DFT results

Formula; Symmetry; System; Theory; Remark; Result
non-crystalline In–Ga–Zn oxide with [In]:[Ga]:[Zn] = 2:1:1; -; "O atom (neighbours Zn at 1.93 Å (which has 4 O), Zn at 1.95 Å (4 O), In at 2.14 Å (6 O), Ga at 2.16 Å (5 O); 3.12 Å from the defect) at an O vacancy (charge 0; the missing O was bonded to 1 Ga and 2 Zn; nearest metals Ga at 1.6 Å, Zn at 1.6 Å, Zn at 2.8 Å, Zn at 3.0 Å and Zn at 3.3 Å), 1 eV smearing, energy calibration from the experimental ZnO peak position"; r²SCAN with a full core hole; "such values missed their lab check; a learned potential made the glass"; "photon energy at which the O K-edge absorption cross section first reaches 0.25 Mb 532.10 eV; O K-edge XAS intensity-weighted average energy (IWAE, 528–548 eV) 538.53 eV; O K-edge XANES peak energy (peak 1 of 4) 533.4 eV; energy of the 2nd of 4 peaks in the O K-edge XANES 535.1 eV; energy of the 3rd of 4 absorption maxima at the oxygen K edge 537.9 eV; O K-edge NEXAFS peak position (4th of 4) 539.5 eV"
gas-phase abstraction reaction of H atoms with SiH(CH3)3 to give Si(CH3)3 and H2; -; -; transition-state theory with Eckart tunneling on ωB97M-V//ωB97X-D3(BJ); a lower saddle may exist; "common logarithm of the high-pressure limiting rate coefficient in cm³ molecule⁻¹ s⁻¹ at 100 °C -12.1; common logarithm of the high-pressure limiting rate coefficient in cm³ molecule⁻¹ s⁻¹ at 200 °C -11.7; common logarithm of the high-pressure limiting rate coefficient in cm³ molecule⁻¹ s⁻¹ at 300 °C -11.4; common logarithm of the high-pressure limiting rate coefficient in cm³ molecule⁻¹ s⁻¹ at 400 °C -11.2"
a-InGaZnO4 (cooling rate 270 K/ps); -; nearest metal to an H on metal at an O vacancy holding two H (charge +2); LAK ΔSCF on r²SCAN geometries; "not checked against measurements; a learned potential made the glass; some sites include a lasting rearrangement of the glass"; site-to-site variation (1σ) in the Ga 2p core-level shift across the 5 sites where the atom in question is Ga 0.21 eV
a-Al2O3 (7.2 OH/nm²); -; reaction HfCp2Cl2 → Hf(C5H5)2Cl* + Cl* (HfCp2Cl2 = dichlorobis(cyclopentadienyl)hafnium), 1.11 nm² surface unit cell; rev-vdW-DF2//r²SCAN+rVV10; "not checked against measurements; one patch of a glass that a learned potential made; the product isn't quite the equation's; the slab has a lower form"; E(adsorbed products) − E(separated reactants) -1.22 eV
rutile TiO2/SnO2 (100) superlattice; -; 1 and 1 cation planes in turn, stress-free, space group Cmm2, the ideal rutile cell's axes, single domain at 0 K and fixed strain; LDA; "the same calculation in r2SCAN+rVV10 missed its lab check; the cell is polar, so this may be a frozen ferroelectric's response; undoped rutile TiO2 comes out much too soft"; "Tr(ε_static)/3 43.4; static dielectric constant along the stacking direction 22.1; εa(0) 22.1; static dielectric tensor component εbb 22.1; static εr along c 86.0"
polar orthorhombic (Pca21) HfO2 with Ca on 3.12% of the cation sites and compensating vacancies on 1.56% of the O sites; -; coherently strained (001) film, -1% biaxial, disorder represented by one Hf31CaO63 quasirandom cell, single ferroelectric domain, 1-axis long, 3-axis parallel to the fluorite-referenced polarization; r²SCAN; not checked against measurements; "piezoelectric coefficient e33 -0.87 C/m²; piezoelectric coefficient e31 -1.15 C/m²; piezoelectric coefficient e32 -1.39 C/m²; piezoelectric coefficient e15 -0.14 C/m²; piezoelectric coefficient e24 0.64 C/m²"
uncovered Pt(111) substrate; -; one impact of a neutral 14.3 eV Xe atom, incident angle 45° (0° = normal), undeflected path 1.08 Å from one Pt and 1.87 Å from a second, both in the topmost layer, sample at 0 K, frame with the highest force on the projectile; r²SCAN; "not checked against measurements; one trajectory, not a mean"; potential energy referenced to the undisturbed surface and a distant projectile 6.10 eV
diamond cubic Si; Fd-3m; Ga on Si's site next to In on Si's site, in its lowest form at each charge; HSE; the pair may not be bound; "(-1/-2) charge transition level above the VBM at -1.5% hydrostatic volume change 1.100 eV; (-1/-2) charge transition level above the VBM at +1.5% hydrostatic volume change 1.108 eV"
the aqueous equilibrium [Zn(NH3)2(H2O)4]²⁺ + NH3 ⇌ [Zn(NH3)3(H2O)3]²⁺ + H2O; -; -; PBE0-D3(BJ)/SMD//B3LYP-D4 with 12 explicit outer waters; "the same calculation in ωB97M-V/SMD missed its lab check; the method's mean absolute error on like measurements is 2.2 log units"; log stability constant (log₁₀ K) at 25 °C 2.3
reaction Ir(CH2CHCHCH2)(Cp)* → Ir(CH2CHCCH2)(Cp)* + H* on Ir(111); -; -; optB88-vdW//rev-vdW-DF2; this method puts whole depositions too far uphill; reaction energy at infinite separation of the adsorbed species -3.02 eV
CoSi2; Fm-3m; sodium interstitial (Na(i)); optB86b-vdW on r²SCAN geometries; not checked against measurements; heat of solution of Na from bulk sodium 2.85 eV
amorphous In-Ga-Zn oxide (In:Ga:Zn = 1:1:2); -; "Ga atom (neighbours O at 1.82, 1.85, 1.85 and 1.89 Å; nearest metal Zn at 2.97 Å), defect-free, quenched sample 2"; r²SCAN; "not checked against measurements; a learned potential made the glass"; initial-state Ga 1s core-level shift (CLS) from the mean Ga binding energy in the defect-free film -0.08 eV
gaseous Zn(iPr)2; -; name: diisopropylzinc; ωB97X-D3(BJ); -; "net atomic charge of zinc in the Hirshfeld scheme 0.48 e; Hirshfeld charge on each isopropyl ligand -0.24 e"
Si solute at the Σ7(321)[-111] STGB of fcc Rh; -; solute coverage of one atom per 0.81 nm²; GGA-PBEsol; only its sign in r2SCAN was checked against measurements; Rice-Wang strengthening energy per solute atom (positive = strengthening, negative = embrittling), solute in its most stable site on either fracture surface -0.32 eV
bare C54-TiSi2(001); -; "reaction MoO2Cl2 → MoO2Cl* + Cl* at a full inhibitor layer of acetic acid (bound by AcOH → C2H3O2* + H*; 3.2 per nm²), less one molecule per cell,, 1.57 nm² cell"; r²SCAN+rVV10; the slab has a lower form; "r‡(Mo–Cl) for the reacting atoms 2.97 angstrom; r‡(Mo–Si) for the reacting atoms 2.52 angstrom; r‡(Cl–Si) for the reacting atoms 2.78 angstrom"
Si2H6 adsorbed on hydroxylated m-HfO2(-111), 2.3 terminal + 2.3 bridging OH nm⁻²; -; non-dissociative adsorption, θ = 0.76 nm⁻²; RPBE-D3//r²SCAN+rVV10; not checked against measurements; E_slab+ads − E_slab − E_ads,free -0.31 eV
wurtzite GaN with B on 2.08% of the cation sites; -; stress-free, one quasi-random Ga47BN48 cell, lowest unconstrained path found for polarization reversal in 48 formula units; r²SCAN+rVV10; -; "cell volume per cation at the saddle point 22.90 Å^3; c/a at the transition state 1.649; computed bandgap energy (at the transition state) 2.3 eV"
gas-phase dissociative ionization e⁻ + SiMe3(SH) → SiMe3⁺ + SH + 2 e⁻; -; -; CCSD(T)//ωB97X-D3(BJ); not checked against measurements; thermodynamic threshold (T = 0 K) 10.29 eV
GaAs; -; vacancy-mediated phosphorus diffusion on the arsenic sublattice, path: the lowest for long-range travel, charge -1; GGA-PBEsol; -; migration barrier 2.09 eV
stack of α-In2Se3-type Ga2Se3 (fourfold side down), α-In2Se3-type Ga2Se3 (fourfold side down) and α-In2Se3-type Ga2Se3 (fourfold side up) (bottom to top) in AbBcA BcCaB CbAaC stacking; -; site letters run upward through the stack, cations lowercase and anions uppercase; rev-vdW-DF2 with spin-orbit coupling; "not checked against measurements; rough, as the gap is nearly or fully closed"; "valence-band maximum (VBM) aligned to the vacuum above the slab (at a fraction 0.29 of the Γ→M line) -4.981 eV; contribution of layer 1 from the bottom to the valence band maximum 0.00 %; contribution of layer 2 from the bottom to the valence band maximum 80 %; contribution of layer 3 from the bottom to the valence band maximum 20 %; conduction band minimum at Γ relative to the top vacuum level -4.937 eV; fraction of the CBM probability density in layer 1 from the bottom 85 %"
ordered GeSe0.75S0.25; P-1; boron at the sulfur position (BS), alloy with an ordered atomic arrangement; DD-RSH-CAM; -; "d_min(B–Ge), q = -3 2.09 angstrom; B off-site displacement, q = -3 0.22 angstrom"
single Ru adatom on the Ru_0.75Au_0.25 surface alloy on Ru(0001) (alloyed in the top layer only); -; -; transition-state theory on PBEsol with r²SCAN+rVV10's prefactor; "not checked against measurements; the added element's arrangement is assumed"; "surface-diffusion hop rate per path, lowest-barrier direction, 25 °C 3e-16 s⁻¹; surface-diffusion hop rate per path, lowest-barrier direction, 100 °C 1.4e-10 s⁻¹; surface-diffusion hop rate per path, lowest-barrier direction, 250 °C 0.00043 s⁻¹; surface-diffusion hop rate per path, lowest-barrier direction, 400 °C 1.7 s⁻¹"
amorphous Si3N4 with surface densities of 4.3 NH2 and 4.3 NH per nm²; -; "reaction [C2H3O2]* + Ru(EtCp)(dmpd) → dmpd* + [C2H3O2]Ru(EtCp) (Ru(EtCp)(dmpd) = (2,4-dimethylpentadienyl)(ethylcyclopentadienyl)ruthenium) at a full inhibitor layer of acetic acid (bound by AcOH + NH2* → C2H3O2* + NH3; 4.3 per nm²), less one molecule per cell,, in-plane cell area 1.16 nm², pressure of the gas 10 Pa"; transition-state theory on ωB97M-V//r²SCAN+rVV10; "not checked against measurements; from a constrained structure, not a true saddle; its edge-sharing tetrahedra may be unusually reactive; one patch of a glass that a learned potential made; the final products' energy is unknown; the slab has a lower form; with estimated vibrations"; "base-10 logarithm of the per-site net rate in s⁻¹ at 150 °C, assuming no competing reactions -46.9; base-10 logarithm of the per-site net rate in s⁻¹ at 250 °C, assuming no competing reactions -38.1; base-10 logarithm of the per-site net rate in s⁻¹ at 350 °C, assuming no competing reactions -32.1"
polar orthorhombic (Pca21) ZrO2 with Ca on 9.38% of the cation sites and compensating vacancies on 4.69% of the O sites; -; no applied stress, random alloy modelled by one Zr29Ca3O61 SQS, single-domain, axis convention: 1 the longest axis, 3 parallel to P on the fluorite-referenced branch; LDA; "not checked against measurements; the polar phase is strongly distorted; uncertain, as one strain is very soft"; "d31 2.4 pm/V; d32 -2.0 pm/V; d15 4.0 pm/V; d24 13.9 pm/V"
unimolecular decomposition of WCl3Br(g) to WCl2Br(g) and Cl(g); -; -; CCSD(T)//ωB97X-D3(BJ); not checked against measurements; bond dissociation energy at 0 K 3.76 eV
amorphous indium zinc oxide (In:Zn = 5:1) with self-trapped holes forming a peroxide defect of charge +2; -; within a few Å of an O site at EV, initially d(O–Zn) = 1.90 Å and d(O–In) = 2.09, 2.22 Å, EF = EC, vs. pristine film; DD-PBE0; "a learned potential made the glass; not checked against measurements, and a related check on crystals missed; one site in one model"; formation energy at charge +2 2.36 eV
ZnO; -; indium at the zinc position adjacent to a missing zinc atom (InZn–VZn), lowest-energy state along the hop path; r²SCAN; "a rival form or path lies close; not checked against measurements"; "relaxation volume in charge state -1 with the Fermi level at the valence band maximum 3.2 Å^3; ΔV_rel (q = -1, EF = EC) 1.5 Å^3"
gas-phase dissociation SnH(OMe)2 → Sn(OMe)2 + H; -; -; B2GP-PLYP-D3(BJ)//ωB97X-D3(BJ); not checked against measurements; bond dissociation energy at 0 K 0.76 eV
WCl6_ads on tungsten (110); -; -; detailed balance with unit sticking on rev-vdW-DF2; "this method missed its lab check on binding energies; some starts fell apart, so it may be short-lived"; "log10 k_des(200 °C) in s⁻¹ -17.0; log10 k_des(300 °C) in s⁻¹ -11.4; log10 k_des(400 °C) in s⁻¹ -7.4"
Al4W; Cm; -; rev-vdW-DF2; not checked against measurements; "temperature-dependent free energy of formation evaluated at 200 °C in the harmonic approximation -0.130 eV/atom; temperature-dependent free energy of formation evaluated at 300 °C in the harmonic approximation -0.126 eV/atom; temperature-dependent free energy of formation evaluated at 400 °C in the harmonic approximation -0.122 eV/atom"
IrNb; Pmma; r²SCAN geometry, b < c < a setting; LAK; -; ballistic conductance per unit area across the (111) plane 0.986 ×10¹⁵ S/m²
Me2S adsorbed on α-cristobalite SiO2(101) with 4.9 single silanols per nm²; -; non-dissociative adsorption, θ = 0.61 nm⁻²; ωB97M-V//r²SCAN+rVV10; the same calculation in r2SCAN+rVV10 missed its lab check; E_slab+ads − E_slab − E_ads,free -0.59 eV